Computed values

crystal	symmetry	case	functional	result	experiment
VCr2Ge	P42/mmc	-	r2SCAN meta-GGA	site magnetic moment (max.) 1.81 Bohr magnetons; μ0M 0.00 T; magnitude of the spin polarisation P at the Fermi energy 0.0 %; E(lowest non-FM order) − E(FM) -47 meV per magnetic atom	-
Hf7Ti2P	Cmcm	without spin polarization	r2SCAN meta-GGA	E_f -0.28 eV/atom	-
GdZn	Pm-3m	-	DFT (PBE)	modulus of rigidity (G) 27.3 GPa; Young's modulus (Y) 70 GPa	-
anti-ThCr2Si2-type La2BiO2	-	-	r2SCAN+rVV10	atomic volume 23.3 Å3/atom	-
CaGe2O5	P-1	-	evGW0 from r2SCAN	Eg^dir (evGW₀) 5.83 eV	-
manganese(III) sulphate	C2	-	r2SCAN+U	E_f -1.60 eV/atom	Mn2(SO4)3 (phase not stated): formation enthalpy -666.9 kcal/mol (298 K)
TlBeF4	P-3	-	r2SCAN meta-GGA	atomic volume 14.7 Å3/atom	-
CeNi6Si2	Cmcm	-	r2SCAN meta-GGA	E_f -0.40 eV/atom	-